crystal  symmetry  case  method  remark  result
CaAl4S7  Pmn21  Li on Ca's site  r²SCAN with HSE06 band edges  -  zero phonon line (electron capture at charge 0) 3.27 eV; relaxation energy (electron capture at charge 0) 0.59 eV; mean phonon energy (electron capture at charge 0) 46 meV; lower bound on the Huang Rhys factor (electron capture at charge 0) 12.7; classical barrier to nonradiative capture (electron capture at charge 0) 3.03 eV; emission peak if radiative (electron capture at charge 0) 2.68 eV
rubidium magnesium manganese oxide RbMg4Mn6O15  Im-3m  (310) surface, O termination above 2 Mg (out of Mg2Mn2O2), O, Mn (out of Mn2O2) and 2 O and, on the other side, MnO2 (out of Mn2O2) termination above Mn2O2 (out of Mg2Mn2O2) and Mn2O2  r²SCAN  -  mean surface energy 1.17 J/m²; mean tensile surface stress averaged over directions 1.7 N/m
zinc oxide ZnO  -  (Si(Zn) + N(O)) complex  HSE06  the host may rearrange around N_O(+3)  binding energy (positive if they attract) (Fermi level at the valence band's top) -1.16 eV
Ba3ZnON2  P4/mmm  Li on Zn's site  DD-RSH-CAM  -  transition level above valence band (0/-1) 0.83 eV; transition level below conduction band (0/-1) 0.94 eV
C  Fd-3m  O on C's site next to interstitial C  HSE06  shallow levels aren't counted  only stable charge 0 e
Ba2PdSn intermetallic  R3m  -  r²SCAN+rVV10  -  layer strain when freed 1.5 %; layer spacing in the crystal 8.75 Å; shortest contact between layers 5.26 Å
copper gallium aluminum selenide Cu3GaAl2Se6  C2  (111) surface, 3 Cu termination above 3 Se, 3 Cu, 3 Se and 3 Al and, on the other side, 3 Se termination above Ga2Al, 3 Se and 3 Al  r²SCAN  -  mean surface energy 0.46 J/m²; mean tensile surface stress averaged over directions 0.1 N/m
AlH2P3O10·2H2O  P2/c  (100) surface, ending in H over H and 2 O  r²SCAN+rVV10  -  surface energy 0.3 J/m2
karrooite (MgTi2O5)  Cmcm  point defect V(O), site 8f at 0 0.05 0.11  HSE06  further charges may be stable  transition level above valence band (+2/+1) 3.76 eV; transition level below conduction band (+2/+1) 0.73 eV; transition level above valence band (+1/0) 4.29 eV; transition level below conduction band (+1/0) 0.20 eV
fluorite-type CaF2  -  migration of the oxygen interstitial, neutral charge state  CCSD(T) embedded in RPA+  this method missed its lab check  migration barrier (in all three dimensions) 0.66 eV
diopside (CaMgSi2O6)  -  point defect V(Ca)^0, Ca-rich  r²SCAN  -  unrelaxed formation energy 11.55 eV; change of net moment 2 μB
BN0.964As0.036  P63/mmc  random alloy  r²SCAN+rVV10  The cell didn't keep the structure that is given, since its atoms moved up to 1.1 Å from their sites and the atoms of one kind of site moved 0.17 Å together, so its values are those of a distorted form  volume 10 Å³/atom
β-Ga2O3  C2/m  (N(O) + Hf(Ga)) complex  HSE06  -  binding energy (positive if they attract) (Hf_Ga(+1) + N_O(+2) → Hf_Ga–N_O(+3)) -0.93 eV; binding energy (positive if they attract) (Hf_Ga(+1) + N_O(+1) → Hf_Ga–N_O(+2)) -0.63 eV; binding energy (positive if they attract) (Hf_Ga(+1) + N_O(0) → Hf_Ga–N_O(+1)) -0.36 eV; binding energy (positive if they attract) (Hf_Ga(+1) + N_O(-1) → Hf_Ga–N_O(0)) 0.42 eV
BaAg2SiSe4 (101)  I-42m  half a plane of Ba termination above Se  r²SCAN+rVV10  -  tensile surface stress averaged over directions 0.5 N/m
gallium aluminum arsenide GaAl2As3  Cc  point defect V(Al)^0, site 4a at 0.0 0.25 0.5, Al-rich  r²SCAN  -  unrelaxed formation energy 4.53 eV; change of net moment 3 μB
barium aluminum niobium oxide Ba2AlNbO6  Fm-3m  point defect V(Ba)^0, Ba-rich  r²SCAN  -  unrelaxed formation energy 10.33 eV; change of net moment 0.0 μB
zirconium tin carbide Zr5Sn2C3  R-3m  (10-11) surface, Sn termination above Zr, Zr, C, C and Zr  r²SCAN  -  work function 3.8 eV
Ge2SiS4  P21/c  point defect F(S), site 4e at 0.25 0.54 0.41, in the growth that favours it most  r²SCAN+rVV10 with HSE06 band edges  further charges may be stable  formation energy with Fermi level at valence band top (charge +1) -0.65 eV; formation energy with Fermi level at valence band top (charge 0) 1.35 eV; formation energy with Fermi level at valence band top (charge -1) 3.35 eV
monoclinic ZrO2  -  migration of the tantalum interstitial, 2+ charge state, unpaired electrons: 1  RPA+ on HSE06's orbitals  this method missed its lab check  migration barrier (along [1 0 1]) 2.67 eV
zircon (ZrSiO4)  -  (V(O) + Y(Zr)) complex  PBE0  -  transition level above valence band (+1/-1) 4.06 eV
LiGaSi2O6  C2/c  Sn on Ga's site, in the growth that favours it most  r²SCAN with HSE06 band edges  The perfect crystal gains by a distortion that a defect or a carrier set off in another calculation, so it is probably unstable at 0 K, and these numbers are for the undistorted form  formation energy with Fermi level in mid gap -0.01 eV
rubidium scandium chromium oxide RbScCr2O8  P-3m1  (10-12) surface, O termination above O and CrO2, from the bulk band edges  HSE06  -  electron affinity 4.9 eV
Rh2SbTe2  P63/mmc  -  r²SCAN+rVV10  -  exfoliation energy 42.8 meV/Å²; exfoliation energy 115 meV/atom; layer states at Fermi level 0.42 per eV per atom; layer work function 4.99 eV; layer thickness between outermost nuclei 5.66 Å
CsSmSiS4  P212121  point defect V(Cs)  r²SCAN+rVV10 with HSE06 band edges  further charges may be stable; 4f levels left out  transition level above valence band (0/-1) 0.69 eV; transition level below conduction band (0/-1) 3.13 eV
WSe0.5Te1.5  P63/mmc  random alloy  r²SCAN+rVV10  -  mean nearest neighbour distances (W–Te) 2.72 Å; mean nearest neighbour distances (W–Se) 2.54 Å
Pd2OCl2  I41/amd  (112) surface, ending in Cl over half a plane of Pd and PdO  r²SCAN  -  surface energy 0.6 J/m2
bismuth magnesium sulfide Bi2MgS4  R-3m  -  r²SCAN+rVV10  -  layer electron affinity 4.59 eV; layer thickness between outermost nuclei 9.62 Å; layer strain when freed 0.0 %; layer spacing in the crystal 12.47 Å; shortest contact between layers 3.65 Å
barium lanthanum copper oxide BaLaCuO3  Cmcm  (010) surface, Ba termination above CuO2, from the bulk band edges  r²SCAN  -  ionization energy 2.6 eV
chromium nickel arsenide CrNiAs2  Pnnm  (110) surface, 0.25 As (out of As) termination above As and 2 Cr  r²SCAN  -  work function 4.5 eV
silver beryllium tin selenide Ag2BeSnSe4  I-42m  point defect Be(Sn)  DD-RSH-CAM  further charges may be stable  transition level above valence band (-1/-2) 0.78 eV; transition level below conduction band (-1/-2) 0.12 eV
SbAsO4 (011)  P21/m  Sb termination above O and 2 O, from the bulk band edges  HSE06  -  electron affinity 1.4 eV
ytterbium palladium silicide YbPd2Si2  I4/mmm  (101) surface, Yb termination above Pd  r²SCAN  -  work function 2.5 eV